First-principles data

DFT-PBE run on ZrS2 (zirconium disulfide) (space group P42/nmc) finished: volume per atom = 20.8 A^3/atom
DFT-r2SCAN run on ordered CdS0.5Te0.5 (space group P4/mmm) finished: volume per atom = 24.4 A^3/atom
EAM (force field) run on AuAg (space group Pm), +1.5% shear strain between [010] and [001] finished: ΔE vs. the undeformed cell = 0.328 meV per atom, shear stress τ = 0.415 GPa
DFT-PBE run on Zn2As2O7 (zinc pyroarsenate) (space group C2/m) finished: theoretical energy gap = 1.74 eV
vdW-DF run on SnWO5 (space group I4mm) finished: electron effective mass = 0.85 mₑ
MACE-MPA-0 (machine-learned potential) run on Pt4AgCuIn2 (space group P4/mmm), -1.5% uniaxial strain along [110] finished: ΔE vs. the undeformed cell = 1.966 meV per atom, σ (uniaxial, tension positive) = -2.636 GPa
DFT-PBE run on K2LiFeH6 (space group P4/mmm) finished: volume per atom = 11.9 A^3/atom
DFT-r2SCAN run on FeNiB2 (space group I-4m2), -3.6% biaxial strain in the (001) plane finished: theoretical energy gap = 0.00 eV
DFT-r2SCAN run on Na3Cl2Br (space group P-6m2) finished: harmonic mean of the directional hole effective masses = 1.121 mₑ
SevenNet-0 (machine-learned potential) run on MnCoO3 (space group R-3) finished: bulk modulus B = 132 GPa
DFT-r2SCAN run on stannite-type Cu2HgSiTe4 finished: theoretical energy gap = 0.29 eV
PBE+D3 run on LiAg3Cl4 (space group P-43m), -1% biaxial strain in the (001) plane finished: theoretical energy gap = 1.93 eV
PET-OMat-S (machine-learned potential) run on RuCo2NiSi8 (space group Pmmm) (remark: without LO-TO splitting) finished: highest-frequency Γ mode without LO–TO splitting = 370 1/cm
LAK run on GeSb2S4 (space group R3m) (remark: doubtful: it includes the strain energy of another functional's geometry) finished: ΔHf = -0.16 eV per atom
DFT-PBEsol run on Ca2H3PO6 (space group P-62m) finished: electron effective mass = 0.50 mₑ
DFT-PBE run on cubic perovskite BaMoO3 (space group Pm-3m) finished: DOS within ~0.2 eV of EF = 0.398 states/eV per atom
DFT-r2SCAN run on AgWO3 (space group Pm-3m) finished: ΔHf = -1.60 eV per atom
DFT-PBE run on K2Na3Ag3Se4 (space group Cm), +2% biaxial strain in the (001) plane finished: electron effective mass = 0.25 mₑ
DFT-PBE run on MoFeCdAl9 (space group P-6m2) finished: DOS within ~0.4 eV of EF = 0.473 states/eV per atom
DFT (LDA) run on ordered Ge0.75Si0.25 (space group Cm), +3% biaxial strain in the (001) plane finished: ΔE vs. the undeformed cell = 18.94 meV per atom, mean biaxial stress (tension positive) = 4.536 GPa
DFT-PBEsol run on Hg2In2O5, two-dimensional (2D) nanosheet finished: CBM depth below vacuum = 7.38 eV
PBE+D3(BJ)+SOC run on Bi3SbSeTe5 (space group Cm) (remark: doubtful: it includes the strain energy of another functional's geometry) finished: ΔHf = -0.19 eV per atom
rev-vdW-DF2 run on ScGe2SbTe5 (space group P3m1) (remark: doubtful) finished: electron effective mass = 0.26 mₑ
PBE0@PBE run on h-MgO (space group P63/mmc), at 12 GPa finished: theoretical minimum direct band gap = 6.163 eV [measured: MgO (Fm-3m) at ambient pressure: band gap 7.8 eV (direct)]